Compound	Space group	Method	Remark	Mixing energy relative to SnGe2C and SnGe2Si in the Pmm2 structure [meV atom⁻¹]
Sn2Ge4SiC	Fmm2	LDA	doubtful: the cell and its end members may not have kept one structure	-24.17